Q: What does HSE06 ΔSCF on r²SCAN+rVV10 geometries give for a surface Y atom (bonded to 5 O, and to Cl of the adsorbate; 0.9 Å below the adsorbate-free surface's top heavy atom; one of 3 alike) beside reacted SiMe3Cl (split into C3H9Si (on O and Y) and Cl (on Y)) on bare bixbyite Y2O3(111) (coverage 0.52 per nm²) (remark: its lab check passed, but had no case like this; its calibration, in a metal, may not carry over; other products may be lower; less sure for a transition metal in a compound)?
A: The EB(Y 3d5/2) (adsorbate-free surface E_vac = 0, calibrated to one experimental line) is 161.14 eV.

Q: What does HSE06-D3(BJ)//r²SCAN+rVV10 give for the etch step (*Si)2(*SiH)Si• + CH3F(g) → (*Si)2(*SiH)SiF + CH3(g) (the dangling bond taking F from CH3F) on Si(100)-(2×1), with one H on each dimer atom (1.18 nm² cell) (remark: not checked against measurements)?
A: The pre-reaction adsorption energy (negative = favorable) is -0.20 eV, the net energy change from isolated reactants to isolated products is -0.80 eV, the relative energy of the adsorbed product state (separated reactants = 0) is -0.95 eV and the E_des of the gaseous product is 0.15 eV.

Q: What does HSE06 hybrid DFT give for a Si dangling bond (backed by two Si and one O) with added O near the interface of Al2O3 on Si(001) (0.6 Å into the Si from interface 2, the lower (001) face of Si against Al2O3) (remark: one site in one model; shallow levels aren't counted; a lower structure may be missing; the passivant also bonds to other atoms)?
A: The q for all EF within the Si band gap is -1 e.

Q: What does ωB97X-D3(BJ) give for the transition state for conversion of IrClF5 and HCl into IrCl2F4 and HF by homogeneous vapor-phase protonolysis (quartet path, step 2 of 2)?
A: The H-F internuclear distance for the bond formed in going from reactants to products is 0.95 angstrom and the Mayer bond order for the hydrogen–fluorine bond established in the course of the reaction is 0.89.

Q: What does optB86b-vdW give for a bilayer of GaSe-type Ga2SSe (Se-Ga-Ga-S from the bottom) on SnS2 sliding from AbC AccA to AbC BaaB stacking (sites lettered from the bottom, anions in capitals, strained to a common lattice) (remark: not checked against measurements)?
A: The in-plane lattice constant is 3.677 angstrom, the change in the electrostatic potential discontinuity, top-side minus bottom-side vacuum is -83.4 mV and the reversible 2D polarisation P⊥ (half the absolute change in perpendicular dipole moment per unit area) is 0.369 pC/m.

Q: What does transition-state theory on r²SCAN+rVV10 give for the reaction Si-H + H2S → Si-SH + H2 of one molecule with one Si-H bond in hydrogenated amorphous silicon carbide (SiC:H) with 42% H (modelled as Si40C44H60) (at one 1.5 Å bond picked for a low transition state, with the attacked Si bonded to 1 H and 3 C, and the leaving H to 1 Si) (remark: not checked against measurements; the glass is a bond-switching model; no tunnelling or back reaction)?
A: The log10 prefactor (s⁻¹, incl. ZPE term, 25 °C) is 13.9, the log10 of the rate constant in s⁻¹ from the pre-reaction complex at 400 °C is 1.8, the log10 per-bond rate (s⁻¹, equilibrated with 1 bar of gas, 400 °C) is -5.5, the log10 prefactor (s⁻¹, incl. ZPE term, 400 °C) is 13.2, the log10 of the rate constant in s⁻¹ from the pre-reaction complex at 900 °C is 6.5 and the log10 per-bond rate (s⁻¹, equilibrated with 1 bar of gas, 900 °C) is -0.4.

Task: estimate the HSE06 hybrid DFT result for Ta on Al's site in wurtzite AlN (space group P63mc) (charge 0, spin 1, about C3v symmetry, nucleus: Al with 4 N at 1.86 to 1.90 Å, 3.19 Å from the atom with the most spin, mean of 6 alike).
Answer: e²qQ/h of ²⁷Al -1.90 MHz, EFG asymmetry parameter η 0.69, net spin within the atom's Voronoi cell 0.014 electrons, integrated s spin density inside the atomic PAW sphere 0.002 electrons, p-projected spin magnetization within the atom's PAW sphere 0.003 electrons and atomic d spin population ρd (PAW sphere) 0.001 electrons

Q: What does ωB97X-D3(BJ) give for the transition state of the gas-phase protolysis CrO2Cl2 + CH3OH → CrO2(CH3O)Cl + HCl (singlet path)?
A: The d(Cr–Cl) of the breaking bond is 2.75 angstrom, the Mayer bond order of the scissile chromium–chlorine bond is 0.47, the d(H–O) of the breaking bond is 1.20 angstrom, the Mayer bond order of the scissile hydrogen–oxygen bond is 0.41, the r_Cr–O (forming bond) is 1.88 angstrom and the forming-bond Cr-O Mayer BO is 0.66.

Task: estimate the r²SCAN+rVV10 result for the band of the bend of OH bonded to Si (the 3rd highest in wavenumber of 3 such; one mode per cell) at the reacting site before the step Ge-O-H* + Hf(NMe2)4 → Ge-O-Hf(NMe2)3* + HNMe2 (earlier: GeCl4 binds at O-H and loses Cl as HCl, then H2O replaces the grafted group's Cl with OH, releasing HCl (three times)) on α-cristobalite SiO2(101) with 4.9 single silanols per nm² (1.6 nm² cell) (remark: such values missed their lab check in r2SCAN+rVV10).
Answer: ω_harm 958 cm^-1

Task: estimate the r2SCAN meta-GGA result for interstitial F in a stack of monoclinic HfO2(010) between TiN(001) electrodes with 7.5 more O per nm² (2.4 Å inside the electrode from interface 1, 9.4×10¹³ per cm²) (remark: one site in one model; the defect moves or rebonds away from this site).
Answer: nearest-neighbour distance of the F atom (F–Ti) 2.230 angstrom and Bader charge of the F atom -0.88 e

Q: What does binary-encounter-Bethe (BEB) theory on G0W0 levels//ωB97X-D3(BJ) give for gaseous Ta(NtBu)(OH) (name: (tert-butylimido)(hydroxo)tantalum) (remark: not checked against measurements; spin-contaminated)?
A: The kiz (Maxwellian, Te = 2 eV) is 1.7e-15 m³/s, the kiz (Maxwellian, Te = 3 eV) is 8.9e-15 m³/s, the kiz (Maxwellian, Te = 5 eV) is 4.2e-14 m³/s and the kiz (Maxwellian, Te = 10 eV) is 1.8e-13 m³/s.

Task: estimate the ωB97M-V/SMD//B3LYP-D4 result for the intermediate in the aqueous oxidation of the Si-Si bond of SiH-Si under the dimer of a nine-atom cage cut from Si(100) and capped with H (a cluster model of silicon) by peracetic acid (3 further explicit waters, etchant at 1 mol/L, multistep oxidation; at this point: with the bond whole).
Answer: Wiberg bond index of the Si–Si bond to the leaving group 0.92, intrinsic atomic orbital (IAO) charge on the Si center 0.01 e and net atomic charge of the leaving Si from IAO population analysis 0.48 e

Q: What does DD-RSH-CAM give for a chromium-for-antimony substitution in stibnite antimony(III) sulfide (4c Wyckoff site, 5 S neighbors, mean distance 2.70 Å) (remark: this method missed its lab check)?
A: The most positive stable charge is 0.00 e.

Q: What does HSE06 on r²SCAN geometries give for an extra Ir atom in amorphous ZrO2 (charge -1, Fermi level at mid-gap, mean over cells' lowest sites) (remark: not checked against measurements; a learned potential made the glass)?
A: The dissolution energy with respect to a free Ir atom is -2.39 eV.

Task: estimate the ωB97M-V//ωB97X-D3(BJ) result for the gas-phase dissociative ionization e⁻ + IrCp(vtms) → IrCp⁺ + SiMe3(vinyl) + 2 e⁻ (vtms: vinyltrimethylsilane) (remark: not checked against measurements).
Answer: thermochemical threshold Eth(0 K) 9.78 eV

Q: What does r²SCAN+rVV10 give for Ruddlesden-Popper Sr4Ti3O10 with Sr-site Ca substitution (x = 2/2 per formula unit) (lowest arrangement found, stress-free, space group Pc, the ideal Ruddlesden-Popper cell's axes a ≤ b) (remark: not checked against measurements; the Ruddlesden-Popper cell can't hold tilts that may lower it)?
A: The lattice parameter a is 3.888 angstrom, the b-axis lattice constant is 3.888 angstrom, the c is 27.651 angstrom, the Vf.u. is 209.02 Å3, the mean octahedron–anion–octahedron bond angle is 171.2 degrees and the maximum absolute deviation of the lattice angles α, β, γ from 90° is 0.3 degrees.